rutile tin dioxide, As substitutional on Sn, at the chemical potential limit most favorable to the defect by r2SCAN with HSE06 band edges -> formation energy with the Fermi level at midgap -0.35 eV
trigonal Mg2O3Zn (space group P-3m1, trigonal), Al substitutional on Mg, at the chemical potential limit most favorable to the defect by r2SCAN with HSE06 band edges -> formation energy with the Fermi level at midgap -0.07 eV
trigonal BaMg2P2 (space group P-3m1, trigonal), O substitutional on P, at the chemical potential limit most favorable to the defect by r2SCAN+rVV10 with HSE06 band edges -> formation energy with the Fermi level at midgap 1.48 eV
B20 ruthenium monosilicide, C substitutional on Si, at the chemical potential limit most favorable to the defect by r2SCAN with HSE06 band edges -> formation energy with the Fermi level at midgap 2.53 eV